Relaxed structures from a DFT study of interstitial Cl near the interface of Si4O5N2 on Si(001)

They can include metastable forms and reference structures, such as a clean host or a free molecule. Learned potentials proposed many of the starting structures, and made any amorphous part.

A periodic cell (ClH6N22O54Si154, charge -1), relaxed in HSE06:
237
Lattice="11.5491 0 0 0 11.5491 0 -0.5436 -0.5228 28.8671" pbc="T T T"
O 10.952 7.226 0.15
O 0.383 11.361 0.327
O 3.289 11.31 0.394
Si 10.296 11.42 0.53
Si 2.227 3.488 0.631
Si 9.311 3.826 0.556
Si 4.933 11.455 0.612
Si 5.222 3.521 0.774
Si 9.5 7.409 0.981
Si 5.157 8.038 0.987
Si 2.058 7.573 1.091
Si 1.822 11.343 1.168
O 6.098 6.753 1.271
O 3.664 7.684 1.434
Si 9.562 1.784 1.838
Si 1.754 5.449 2.006
Si 9.547 9.546 1.961
Si 5.505 1.678 2.079
Si 5.634 5.406 2.122
Si 9.38 5.485 2.24
Si 1.834 1.82 2.254
Si 5.553 9.834 2.267
Si 1.688 9.435 2.44
Si 7.586 1.677 3.276
Si 11.352 1.856 3.434
Si 11.402 5.516 3.444
Si 3.665 5.588 3.441
Si 7.599 9.563 3.376
Si 3.723 1.734 3.611
Si 7.478 5.47 3.571
Si 11.258 9.481 3.592
Si 3.68 9.517 3.665
Si 7.512 7.546 4.739
Si 11.331 -0.082 4.83
Si 7.553 3.533 4.836
Si 11.345 7.476 4.819
Si 7.581 11.412 4.805
Si 3.723 3.706 4.876
Si 11.379 3.685 4.896
Si 3.69 7.499 4.859
Si 3.658 11.408 4.99
Si 9.452 -0.113 6.222
Si 5.641 3.645 6.226
Si 9.45 3.649 6.239
Si 1.777 3.683 6.225
Si 1.735 7.528 6.181
Si 5.629 7.529 6.184
Si 9.415 7.509 6.166
Si 1.69 11.431 6.226
Si 5.651 11.394 6.203
Si 1.715 9.474 7.522
Si 5.617 9.46 7.547
Si 9.448 9.464 7.524
Si 5.62 1.734 7.589
Si 1.741 1.771 7.596
Si 9.459 1.756 7.63
Si 1.749 5.622 7.574
Si 5.648 5.605 7.557
Si 9.421 5.608 7.568
Si 3.682 1.733 8.922
Si 3.698 5.621 8.918
Si 11.365 5.62 8.933
Si 3.649 9.484 8.866
Si 7.535 9.477 8.912
Si 11.369 9.481 8.902
Si 7.521 1.745 8.959
Si -0.157 1.755 8.968
Si 7.528 5.618 8.961
Si -0.16 -0.176 10.322
Si 3.659 -0.184 10.286
Si 7.52 -0.175 10.327
Si -0.166 3.681 10.293
Si 3.685 3.663 10.257
Si 7.514 3.671 10.284
Si -0.166 7.582 10.27
Si 3.66 7.588 10.252
Si 7.53 7.575 10.285
Si 9.44 3.635 11.611
Si 1.775 3.65 11.636
Si 5.593 3.678 11.632
Si 9.467 7.606 11.624
Si 5.58 7.658 11.609
Si 1.771 -0.182 11.697
Si 5.562 -0.169 11.666
Si 9.46 -0.16 11.68
Si 1.75 7.556 11.655
Si 9.486 5.61 12.83
Si 5.534 5.691 12.841
Si 5.56 1.752 13.017
Si 1.756 5.583 12.958
Si 1.748 1.752 13.061
Si 9.444 1.757 13.053
Si 1.805 9.455 13.086
Si 5.613 9.519 13.114
Si 9.449 9.493 13.074
Si 7.517 5.774 14.024
Si -0.213 5.439 14.243
Si 3.694 5.672 14.301
Si -0.184 1.713 14.439
Si 7.48 1.722 14.377
Si 3.672 1.811 14.438
Si -0.153 9.421 14.401
Si 3.712 9.458 14.531
Si 7.555 9.63 14.513
Si 7.327 3.862 15.271
Si -0.127 7.363 15.526
Si 7.531 7.545 15.57
Si 3.607 3.811 15.739
Si -0.187 -0.23 15.808
Si 3.728 -0.098 15.818
Si -0.269 3.621 15.831
Si 3.736 7.467 15.861
Si 7.613 -0.008 16.061
Si 9.057 3.866 16.742
Si 5.62 4.452 16.78
Si 9.48 7.083 16.767
Si 5.783 6.803 16.931
Si 1.689 6.881 16.919
Si 1.741 0.191 17.024
H 1.724 1.691 17.01
Si 1.7 4.376 17.059
Si 5.565 -0.025 17.319
N 9.276 5.434 17.405
Si 9.677 -0.033 17.477
O 8.285 2.763 17.763
O 1.394 7.858 18.213
O 5.349 10.13 18.213
O 6.03 3.961 18.325
N 5.631 1.36 18.43
N 9.753 7.641 18.402
O 9.474 10.233 18.445
O 10.232 1.114 18.542
O 1.977 3.713 18.541
O 6.284 6.999 18.483
Si 6.886 2.609 18.597
Si 9.678 6.016 18.941
Si 1.838 -0.04 19.362
O 11.113 5.458 19.441
Si 9.385 8.945 19.417
N 3.551 -0.088 19.614
O 3.415 8.684 19.571
Si 4.422 9.959 19.56
Si 1.809 8.385 19.679
Si 4.524 1.339 19.8
N 1.036 1.497 19.942
Si 7.124 7.087 19.872
Si 10.863 1.32 20.044
Si 1.908 3.052 20.026
N 7.795 8.686 20.006
N 1.186 9.999 20.046
O 7.387 2.335 20.098
N 8.455 5.937 20.107
N 3.466 2.538 20.573
O 1.347 7.112 20.655
O 10.378 9.04 20.747
O 7.545 -0.276 20.801
Si 0.42 5.723 20.802
O 5.413 9.726 20.811
O 10.62 -0.006 20.922
O 10.136 2.491 20.899
O 1.291 4.309 20.95
H 6.112 6.867 20.906
Si 7.017 9.766 21.068
Si 7.031 1.208 21.231
Si -0.089 10.194 21.192
N 5.353 1.184 21.341
Si 8.985 5.674 21.718
N 10.709 5.935 21.983
H 2.896 0.532 22.085
Si 3.866 1.63 22.088
O 8.629 4.172 22.198
Si 9.243 2.685 22.265
O 7.976 1.68 22.448
O 8.053 6.724 22.521
O 7.336 9.303 22.594
O 0.566 10.361 22.675
Si 7.222 7.853 23.316
O 5.632 7.507 23.359
O 3.939 2.068 23.647
O 10.155 2.447 23.564
H 1.002 4.585 23.687
Si 10.929 6.213 23.675
O 10.813 7.784 24.084
N 0.796 5.439 24.188
Si 1.032 10.897 24.175
H 7.07 4.411 24.314
O 3.255 8.17 24.342
O 2.523 -0.034 24.382
O 9.603 5.585 24.382
O 0.043 0.549 24.595
Si 4.722 7.571 24.698
Si 3.607 1.068 24.94
Si 10.477 1.655 24.936
N 7.827 7.776 24.912
N 7.103 4.989 25.14
N 0.909 9.504 25.158
O 4.961 0.262 25.341
O 4.625 6.079 25.345
Si 8.376 6.112 25.297
Si 10.938 8.765 25.38
O 9.806 9.908 25.496
O 9.205 0.902 25.589
Si 2.203 8.466 25.556
Si 1.334 5.456 25.831
N 5.386 8.668 25.843
O 10.967 2.756 25.989
O 2.335 4.189 25.959
O 1.743 7.005 26.037
Si 7.068 8.851 26.049
Si 5.728 5.17 26.147
N 7.279 10.567 26.056
O 3.143 1.906 26.215
Si 8.904 11.019 26.276
Si 5.919 -0.045 26.628
N 5.112 3.675 26.707
O 10.92 7.906 26.741
O 2.947 9.195 26.783
N 8.905 6.16 26.908
Si 3.369 3.388 27.002
N 0.024 5.218 26.951
Si 4.489 9.129 27.226
O 6.468 1.327 27.285
Si -0.37 3.595 27.345
O 6.333 6.016 27.407
Si 10.502 6.479 27.4
O 7.499 8.371 27.543
O 9.22 -0.504 27.869
Si 6.083 2.803 27.87
Si 7.663 6.781 27.926
N 5.04 10.64 27.862
Cl 3.242 5.478 28.144
O 0.757 2.805 28.17
O 4.682 8.002 28.335
O 7.483 3.418 28.422
O 9.951 3.599 28.37
H 1.259 7.374 28.55
N 3.207 2.795 28.725

A periodic cell (ClH6N22O54Si154, charge -1), relaxed in HSE06:
237
Lattice="11.5491 0 0 0 11.5491 0 -0.5436 -0.5228 28.8671" pbc="T T T"
O 10.93 7.151 0.117
O 0.342 11.402 0.343
O 3.249 11.418 0.371
Si 9.191 3.747 0.482
Si 10.252 11.409 0.559
Si 4.906 11.505 0.587
Si 9.468 7.365 0.929
Si 5.128 8.005 0.947
Si 4.574 3.585 0.983
Si 2.181 3.655 1.026
Si 2.001 7.59 1.117
O 6.034 6.696 1.244
Si 1.79 11.415 1.166
O 3.627 7.59 1.305
Si 9.467 1.763 1.849
Si 9.513 9.505 1.941
Si 5.393 1.727 2.102
Si 5.519 5.404 2.159
Si 9.294 5.441 2.178
Si 1.635 5.577 2.241
Si 5.493 9.823 2.22
Si 1.711 1.824 2.378
Si 1.671 9.484 2.42
Si 7.486 1.696 3.281
Si 7.544 9.552 3.348
Si 11.222 1.826 3.492
Si 7.409 5.462 3.549
Si 11.238 5.536 3.523
Si 3.612 5.642 3.56
Si 11.226 9.468 3.577
Si 3.645 1.712 3.674
Si 3.649 9.523 3.666
Si 7.458 7.544 4.726
Si 7.496 3.544 4.846
Si 7.512 11.406 4.787
Si 3.665 3.704 4.919
Si 11.297 3.674 4.931
Si 3.641 7.547 4.928
Si 11.261 7.499 4.861
Si 11.248 11.435 4.855
Si 3.599 11.388 5.029
Si 1.712 3.683 6.245
Si 5.594 3.652 6.248
Si 1.666 7.54 6.212
Si 5.599 7.545 6.209
Si 9.338 7.533 6.194
Si 1.621 11.415 6.242
Si 5.606 11.385 6.217
Si 9.369 11.42 6.234
Si 9.379 3.652 6.269
Si 5.583 1.732 7.597
Si 9.406 1.748 7.638
Si 1.692 1.764 7.604
Si 1.703 5.625 7.59
Si 5.609 5.614 7.572
Si 9.373 5.619 7.583
Si 1.653 9.477 7.554
Si 5.585 9.467 7.575
Si 9.379 9.471 7.559
Si 3.642 1.732 8.923
Si 3.658 5.628 8.927
Si 11.321 5.628 8.945
Si 3.606 9.486 8.875
Si 11.312 9.488 8.926
Si 7.479 1.742 8.975
Si 11.345 1.752 8.975
Si 7.488 5.627 8.979
Si 7.487 9.484 8.952
Si -0.195 -0.17 10.338
Si 3.63 -0.18 10.292
Si 3.658 3.664 10.256
Si 7.486 3.674 10.29
Si 11.351 3.683 10.295
Si 3.628 7.594 10.262
Si 7.498 7.577 10.309
Si 11.349 7.586 10.285
Si 7.488 -0.166 10.353
Si 9.415 3.64 11.615
Si 1.751 3.655 11.633
Si 5.566 3.68 11.633
Si 9.44 7.61 11.64
Si 5.549 7.664 11.621
Si 1.746 -0.176 11.702
Si 5.531 -0.164 11.679
Si 9.433 -0.152 11.697
Si 1.722 7.565 11.665
Si 9.469 5.612 12.836
Si 5.515 5.693 12.84
Si 5.546 1.759 13.022
Si 1.745 5.586 12.956
Si 1.738 1.759 13.06
Si 9.432 1.767 13.06
Si 1.79 9.465 13.095
Si 5.597 9.525 13.124
Si 9.436 9.499 13.085
Si 7.499 5.781 14.022
Si -0.221 5.445 14.238
Si 3.685 5.674 14.302
Si -0.189 1.722 14.436
Si 7.471 1.729 14.378
Si 3.663 1.818 14.439
Si -0.165 9.436 14.411
Si 3.702 9.464 14.537
Si 7.546 9.636 14.518
Si 7.326 3.869 15.268
Si -0.122 7.368 15.516
Si 7.528 7.55 15.57
Si 3.612 3.816 15.74
Si -0.179 -0.209 15.815
Si 3.738 -0.091 15.817
Si -0.261 3.629 15.822
Si 3.742 7.47 15.86
Si 7.635 0.001 16.056
Si 9.071 3.872 16.722
Si 5.628 4.457 16.783
Si 9.487 7.083 16.75
Si 5.791 6.806 16.938
Si 1.697 6.886 16.907
Si 1.756 0.203 17.022
H 1.736 1.702 17.009
Si 1.706 4.382 17.051
Si 5.595 -0.018 17.299
N 9.29 5.436 17.391
Si 9.701 -0.007 17.495
O 8.312 2.763 17.741
O 1.421 7.878 18.193
O 5.392 10.134 18.19
O 6.055 3.967 18.323
N 5.674 1.368 18.405
N 9.781 7.639 18.38
O 9.519 10.237 18.434
O 1.99 3.708 18.526
O 6.305 6.997 18.487
O 10.242 1.126 18.585
Si 6.92 2.619 18.586
Si 9.712 6.017 18.923
Si 1.875 -0.037 19.355
O 11.155 5.459 19.41
Si 9.424 8.942 19.394
O 3.466 8.687 19.548
Si 4.468 9.966 19.538
N 3.594 -0.083 19.583
Si 1.859 8.391 19.656
Si 4.569 1.344 19.768
N 1.073 1.494 19.948
Si 7.164 7.093 19.866
Si 1.943 3.049 20.011
N 7.832 8.697 19.979
N 1.234 9.998 20.035
Si 10.901 1.313 20.08
O 7.436 2.364 20.086
N 8.499 5.94 20.099
N 3.506 2.537 20.541
O 1.41 7.108 20.622
O 10.424 9.018 20.717
O 7.603 -0.245 20.764
Si 0.472 5.729 20.764
O 5.465 9.749 20.788
O 10.671 -0.026 20.94
O 1.336 4.314 20.932
H 6.163 6.876 20.91
O 10.211 2.475 20.98
Si 7.072 9.798 21.033
Si 7.087 1.234 21.216
Si -0.046 10.165 21.178
N 5.405 1.191 21.305
Si 9.046 5.694 21.708
N 10.775 5.966 21.948
H 2.948 0.509 22.032
Si 3.91 1.615 22.043
O 8.705 4.194 22.215
Si 9.303 2.7 22.331
O 8.02 1.701 22.45
O 8.125 6.768 22.495
O 7.424 9.354 22.556
O 0.604 10.278 22.663
O 5.683 7.62 23.304
Si 7.286 7.905 23.275
O 3.981 2.036 23.598
H 1.171 4.708 23.609
Si 11.018 6.266 23.631
O 10.167 2.496 23.677
O 10.854 7.834 24.044
Si 1.06 10.848 24.148
H 7.26 4.432 24.159
N 0.878 5.502 24.162
O 2.548 -0.077 24.312
O 9.718 5.621 24.35
O 3.269 8.208 24.329
O 0.06 0.505 24.522
Si 4.756 7.64 24.633
Si 3.621 1.026 24.869
N 7.201 5.103 24.906
N 7.895 7.823 24.869
Si 10.569 1.635 24.996
O 4.677 6.129 25.216
Si 8.47 6.168 25.21
N 0.945 9.491 25.183
O 4.953 0.21 25.311
Si 10.972 8.758 25.384
Si 2.24 8.45 25.578
O 9.852 9.903 25.552
O 9.284 0.906 25.652
O 2.476 4.231 25.832
Si 1.402 5.435 25.809
N 5.422 8.689 25.819
Si 5.838 5.21 25.903
Si 7.109 8.855 26.013
N 7.315 10.559 26.016
O 3.114 1.917 26.088
O -0.341 2.598 26.116
O 1.834 6.977 26.093
N 5.279 3.679 26.28
Si 8.93 11.019 26.3
Si 5.942 -0.076 26.578
O 10.968 7.838 26.706
Si 3.605 3.38 26.77
N 8.938 6.132 26.843
O 2.989 9.195 26.793
N 0.07 5.149 26.935
O 6.566 1.309 27.12
Si 4.535 9.115 27.221
O 6.367 5.984 27.253
Si -0.268 3.528 27.442
Si 10.533 6.414 27.365
O 7.525 8.345 27.501
Si 5.961 2.743 27.592
Si 7.674 6.743 27.84
N 5.071 10.635 27.86
O 9.171 11.024 27.902
Cl 3.233 5.131 28.187
N 4.392 2.582 28.251
O 9.878 3.428 28.279
O 4.707 7.93 28.283
O 0.928 2.969 28.397
O 7.195 3.307 28.547
H 1.189 7.249 28.553

A periodic cell (H6N22O54Si154), relaxed in r2SCAN:
236
Lattice="11.5491 0 0 0 11.5491 0 -0.5436 -0.5228 28.8671" pbc="T T T"
O 10.913 7.282 0.146
O 3.278 11.316 0.294
O 0.369 11.357 0.293
Si 10.273 11.415 0.485
Si 9.255 3.835 0.555
Si 4.922 11.255 0.609
Si 5.237 3.149 0.66
Si 2.229 3.616 0.657
Si 4.656 7.886 0.841
O 5.577 6.558 1.034
Si 9.467 7.437 0.983
Si 2.322 7.609 1.011
Si 1.827 11.36 1.103
O 5.919 4.182 1.725
Si 9.532 1.786 1.798
Si 9.519 9.564 1.941
Si 1.837 5.565 2.036
Si 5.444 1.424 2.087
Si 1.834 1.85 2.199
Si 9.376 5.523 2.231
Si 5.432 9.558 2.183
Si 5.664 5.631 2.375
Si 1.771 9.426 2.361
Si 7.546 1.713 3.235
Si 7.535 9.559 3.316
Si 11.344 1.873 3.384
Si 11.418 5.571 3.415
Si 11.302 9.464 3.507
Si 3.686 1.739 3.603
Si 3.646 5.625 3.572
Si 7.571 5.701 3.672
Si 3.664 9.536 3.702
Si 7.539 11.437 4.746
Si 7.52 3.627 4.773
Si 11.386 3.709 4.846
Si 11.357 7.513 4.816
Si 11.351 11.461 4.764
Si 3.719 3.697 4.91
Si 3.677 7.55 4.937
Si 7.569 7.692 4.852
Si 3.644 11.438 5.007
Si 1.67 -0.111 6.223
Si 1.756 3.689 6.224
Si 5.653 3.678 6.229
Si 9.436 3.689 6.18
Si 1.715 7.556 6.223
Si 5.639 7.577 6.227
Si 9.47 7.584 6.226
Si 5.649 11.423 6.2
Si 9.447 11.435 6.151
Si 1.73 1.781 7.595
Si 5.627 1.761 7.586
Si 9.455 1.774 7.563
Si 1.742 5.629 7.582
Si 5.649 5.632 7.569
Si 9.428 5.629 7.556
Si 1.704 9.504 7.55
Si 5.615 9.506 7.574
Si 9.475 9.528 7.555
Si 3.681 1.756 8.915
Si 7.538 1.762 8.94
Si 11.371 1.772 8.949
Si 3.695 5.64 8.924
Si 11.359 5.633 8.94
Si 3.646 9.514 8.884
Si 7.544 9.509 8.923
Si 11.375 9.523 8.943
Si 7.538 5.638 8.959
Si 3.66 -0.153 10.295
Si -0.159 -0.136 10.344
Si 7.528 -0.145 10.333
Si -0.173 3.691 10.293
Si 3.686 3.68 10.26
Si 7.524 3.684 10.277
Si -0.168 7.598 10.278
Si 3.66 7.607 10.259
Si 7.536 7.595 10.286
Si 9.44 3.648 11.62
Si 1.773 3.661 11.637
Si 5.599 3.691 11.63
Si 9.467 7.617 11.634
Si 5.585 7.671 11.612
Si 1.776 -0.153 11.71
Si 5.567 -0.147 11.671
Si 9.46 -0.139 11.696
Si 1.75 7.57 11.663
Si 9.484 5.62 12.842
Si 5.538 5.704 12.848
Si 5.564 1.77 13.025
Si 1.757 5.593 12.963
Si 1.754 1.77 13.077
Si 9.445 1.773 13.069
Si 1.809 9.472 13.089
Si 5.617 9.534 13.116
Si 9.453 9.506 13.082
Si 7.518 5.782 14.042
Si -0.211 5.444 14.252
Si 3.696 5.68 14.311
Si 7.481 1.735 14.39
Si -0.148 9.43 14.406
Si -0.18 1.719 14.451
Si 3.68 1.824 14.451
Si 3.717 9.469 14.535
Si 7.558 9.636 14.519
Si 7.327 3.869 15.291
Si -0.122 7.371 15.529
Si 7.529 7.558 15.589
Si -0.181 -0.228 15.818
Si 3.739 -0.092 15.828
Si -0.262 3.623 15.844
Si 3.614 3.819 15.757
Si 3.734 7.481 15.876
Si 7.623 -0.004 16.066
Si 9.067 3.866 16.751
Si 5.625 4.455 16.808
Si 9.487 7.093 16.772
Si 5.78 6.808 16.947
Si 1.685 6.889 16.934
Si 1.75 0.181 17.036
H 1.735 1.679 17.05
Si 1.704 4.381 17.074
Si 5.583 -0.034 17.324
N 9.286 5.438 17.407
Si 9.683 -0.029 17.483
O 8.304 2.77 17.787
O 1.369 7.859 18.231
O 5.366 10.117 18.221
N 5.653 1.351 18.443
O 6.043 3.963 18.356
N 9.774 7.642 18.412
O 10.243 1.13 18.538
O 6.279 6.986 18.506
O 9.474 10.243 18.467
Si 6.903 2.608 18.618
O 1.986 3.712 18.557
Si 9.702 6.013 18.942
Si 1.846 -0.05 19.372
O 11.135 5.444 19.448
Si 9.385 8.941 19.422
N 3.562 -0.099 19.628
O 3.415 8.672 19.571
Si 4.429 9.943 19.563
Si 1.806 8.38 19.693
Si 4.542 1.325 19.807
Si 7.135 7.065 19.883
Si 10.868 1.329 20.043
N 1.046 1.49 19.961
Si 1.924 3.041 20.037
N 7.797 8.668 20.012
O 7.407 2.327 20.121
N 8.482 5.923 20.114
N 1.184 9.995 20.065
N 3.484 2.529 20.584
O 1.355 7.103 20.678
O 7.558 -0.296 20.806
Si 0.443 5.703 20.81
O 10.368 9.027 20.764
O 5.413 9.707 20.824
O 10.596 -0.003 20.909
O 10.153 2.507 20.906
H 6.142 6.832 20.931
O 1.323 4.298 20.976
Si 7.02 9.748 21.072
Si 7.052 1.189 21.245
Si -0.111 10.198 21.184
N 5.371 1.166 21.36
Si 9.009 5.646 21.72
N 10.742 5.871 22.014
H 2.907 0.522 22.097
Si 3.88 1.617 22.088
O 8.617 4.159 22.222
Si 9.255 2.679 22.272
O 8.006 1.651 22.465
O 8.097 6.698 22.546
O 7.334 9.279 22.604
O 0.521 10.381 22.676
O 5.64 7.449 23.344
Si 7.233 7.821 23.309
O 10.174 2.471 23.578
O 3.935 2.057 23.66
H 1.249 4.724 23.716
Si 10.959 6.166 23.7
O 10.801 7.751 24.051
Si 0.988 10.9 24.166
H 7.078 4.395 24.283
N 0.858 5.464 24.285
O 3.218 8.104 24.314
O 2.492 -0.054 24.366
O 9.654 5.535 24.447
O 0.04 0.567 24.636
Si 4.699 7.524 24.659
Si 3.569 1.036 24.918
N 7.836 7.736 24.91
Si 10.467 1.676 24.952
N 7.114 4.95 25.126
N 0.87 9.491 25.124
O 4.599 6.031 25.324
Si 8.387 6.078 25.301
Si 10.9 8.755 25.329
O 4.891 0.229 25.388
O 9.788 9.918 25.41
Si 2.192 8.509 25.528
O 9.183 0.917 25.579
N 5.371 8.614 25.806
Si 1.34 5.554 25.94
O 10.965 2.772 26.02
Si 7.053 8.804 26.025
N 7.27 10.515 25.988
Si 5.733 5.149 26.111
O 3.042 1.936 26.161
O 1.798 7.083 26.19
Si 8.886 11.008 26.22
O 2.477 4.473 26.341
Si 5.932 -0.116 26.601
O 2.959 9.383 26.639
N 5.106 3.666 26.704
O 10.862 7.912 26.703
N 8.859 6.137 26.931
Si 3.414 3.314 26.976
N 0.001 5.259 26.991
O 6.566 1.275 27.133
Si 4.452 9.098 27.161
Si -0.398 3.628 27.37
O 6.276 6.001 27.393
Si 10.448 6.508 27.408
O 7.433 8.353 27.546
Si 6.109 2.696 27.778
O 9.204 11.004 27.816
Si 7.605 6.763 27.937
N 5.097 10.544 27.867
O 0.76 2.876 28.2
O 4.378 7.871 28.191
O 7.436 3.403 28.392
O 9.916 3.625 28.386
H 1.29 7.283 28.502
N 3.234 3.119 28.721
